{"formula": "tetragonal Fr4Ca3Br10", "sg": "I4/mmm", "xc": "DFT-r2SCAN", "electronic band gap at the r2SCAN level without SOC [eV]": 4.92}
{"formula": "tetragonal SrY2PdO5", "sg": "P4/mbm", "xc": "DFT-r2SCAN", "electronic band gap at the r2SCAN level without SOC [eV]": 2.64}
{"formula": "monoclinic AgW2O2F9", "sg": "P2/c", "xc": "DFT-r2SCAN", "electronic band gap at the r2SCAN level without SOC [eV]": 3.26}
{"formula": "monoclinic C10H11Cl2NO2", "sg": "Pc", "xc": "DFT-r2SCAN", "electronic band gap at the r2SCAN level without SOC [eV]": 2.43}